Calculations on Pca2₁ HfO₂ with Al on 6.25% and V on 6.25% of the cation sites (zero stress, single Hf₂₈Al₂V₂O₆₄ SQS, homogeneous polarization switching via Pbcm, O ions crossing the cation planes) with DFT (LDA) (remark: not checked against measurements) yield a switching barrier of 129.8 meV per formula unit, an energy of the reversed state relative to the start, with the dopants left in place of -2.4 meV per formula unit and a spontaneous polarization (half the charge switched along c) of 84.3 μC/cm².
Calculations on a single Mo atom adsorbed on monolayer 1T-PtSe₂ with HSE06//r²SCAN+rVV10 (remark: the same calculation in r2SCAN+rVV10 missed its lab check on barriers; the adatom is metastable, as it's lower once it enters or rearranges the surface; it may sink or react before it hops; assumes that the spin changes freely along the path) yield a hopping diffusion barrier in the easiest direction of 0.517 eV.
With PBEsol on rescaled r²SCAN geometries, we obtain for a freestanding 1.23 nm thick membrane with (112̄0) surface orientation, made of trigonal intermetallic Cu₂Al₃ in No. 164 (6-atomic-layer film with current flowing along [0001] at 300 K) (remark: not checked against measurements) a ballistic conductance per width of 8.35 G₀/nm, a ballistic conductance per cross-sectional area of 0.527 ×10¹⁵ S/m², a ratio to the bulk's ballistic conductance per area of 0.920 and a ratio to the bulk's conductivity (at the same constant relaxation time) of 0.797.
Calculations on an ordered monolayer of the phosphonic acid C6H7O3P (R-PO(OH)2 → RPO3H* + ½ H2, R = phenyl) on bare Ir(111) substrate (molecular coverage 5.24 nm⁻², 2 per periodic cell) with rev-vdW-DF2 (remark: this kind of calculation missed its lab check) yield a monolayer thickness (from the uncoated surface's top atom to the molecules', not counting H) of 7.3 Å.
With DFT-r2SCAN, we obtain for an O atom (bonded to 3 Ga; 2.49 Å from the defect) at an O vacancy with one H 2.2 Å away (charge -1; as H on metal; the missing O was bonded to 2 Ga and 1 Zn; the metals nearest to the vacant site are Ga at 1.2 Å, Zn at 1.9 Å, Ga at 2.4 Å, Ga at 2.7 Å and Zn at 3.1 Å) in amorphous Ga-Zn oxide (Ga:Zn = 2:1) (remark: not checked against measurements; a learned potential made the glass; metals trap two of the electrons; without the cell's charged background, about 0.2 eV higher per unit of positive charge; with the core hole its sign may differ) an initial-state O 1s binding-energy shift (relative to its element's mean in the defect-free film) of -0.31 eV and an initial-state O 1s binding-energy shift (relative to the same atom without the defect) of -0.40 eV.
With r²SCAN ΔSCF on r²SCAN+rVV10 geometries, we obtain for a C atom (bonded to H, 2 C and Ru; one of 4 alike) of intact adsorbed tricarbonyl(1,3-cyclohexadiene)ruthenium on adsorbate-free Ru(0001) (adsorbed at an areal density of 0.99/nm²) (remark: not checked against measurements; at best metastable, as a reacted form is lower; a charge-transfer final state, so the main line may lie higher) a core-level C 1s binding-energy shift (relative to C bonded to H, 2 C and Ru in gaseous Ru(chd)(CO)3, a mean over 4 such atoms, after adding the adsorbate-free surface's work function) of -1.55 eV and a final-state (screening) part of the C 1s shift (relative to C bonded to H, 2 C and Ru in gaseous Ru(chd)(CO)3, a mean over 4 such atoms, after adding the adsorbate-free surface's work function) of -2.16 eV.
Calculations on the reaction Si3H8(g) → SiH(SiH3)2* + H* (dissociative adsorption) at two neighbouring top atoms (bare Si and bare Si) on hydrogen-passivated silicon (111) surface outside the reaction site (1.15 nm² supercell) with r²SCAN+rVV10 (remark: this method missed its lab check on barriers; a lower path may exist) yield an activation barrier (from the adsorbed state) of 0.12 eV, a transition-state energy (relative to the separated reactants) of -0.27 eV, a reverse barrier of 2.43 eV and an overall barrier (largest rise from any state to a later one) of 0.12 eV.
Calculations on the clean Σ9 (114)[11̄0] symmetric tilt boundary of fcc Cu (boundary-normal tension at 0 K under lateral constraint, 54-site bicrystal (narrowest 2.5 Å across), GB-to-GB distance 12 Å, 450 eV cutoff energy, strain relative to the clean cell's length) with DFT-r2SCAN (remark: a lower structure of the boundary may exist; the cell's two boundaries interact) yield a distance between the Cu-Cu neighbours that the load stretches most (at 0% strain) of 2.62 Å and a radius of the largest void, to the nearest nucleus (at 0% strain) of 1.8 Å.
With DFT-r2SCAN, we obtain for the 17 O atoms (those within 4 Å of the defect) at an O vacancy with one H 3.4 Å away (charge -1; as H on metal; the missing O was bonded to 1 Ga and 3 Zn; the metals nearest to the vacant site are Zn at 1.5 Å, Ga at 1.6 Å, Zn at 2.8 Å, Zn at 3.3 Å and Zn at 3.4 Å) in a-In–Ga–Zn–O with cation ratio In:Ga:Zn = 1:1:2 (remark: not checked against measurements; a learned potential made the glass; metals trap two of the electrons, and in HSE06 such forms are almost never as stable as charge +1; without the cell's charged background, about 0.2 eV higher per unit of positive charge) a mean initial-state O 1s binding-energy shift (relative to the same atoms without the defect) of 0.00 eV.
Calculations on a Pd-on-Zn substitution (PdZn) in zincite (ZnO) (orientation-averaged, defect charge +1, spin moment 3 μB, concentration 1·10²⁰ cm⁻³, neglecting scattering by free electrons and holes) with r²SCAN + T-matrix and Boltzmann transport (remark: this method missed its lab check on dopants that give free carriers; the defect's scattering is probably a little low; leaves out scattering by the defect's spin or reorientation) yield a lattice thermal conductivity at 300 K (free paths limited by boundaries to 20 nm) of 9.20 W/(m K), a lattice thermal conductivity at 300 K (free paths limited by boundaries to 100 nm) of 16.1 W/(m K) and a lattice thermal conductivity at 300 K (free paths limited by boundaries to 1000 nm) of 23.9 W/(m K).
Calculations on the Si(CH₃)(NH₂)₂-NHSiH₃ + OH⁻ + N(CH₃)₄⁺ reaction (aqueous, Si-N cleavage, SiCN cluster model) (associative alternative to the most favorable pathway found, 1 M etchant as a preformed complex, 3 added explicit waters) with r²SCAN-D4/SMD//B3LYP-D4 (remark: this method missed its lab check; ωB97M-V's Si-N barriers are far below those from measured etch rates) yield a Gibbs energy barrier at 25 °C (largest rise from the reactants or any minimum reached first) of 77.9 kJ/mol.
With DFT-PBEsol, we obtain for diffusion of the interstitial N along the (101) twin boundary in MnP-type NiSi (remark: not checked against measurements; some host atoms leave their sites in the lowest form) a migration barrier (along [-101]) of 1.76 eV.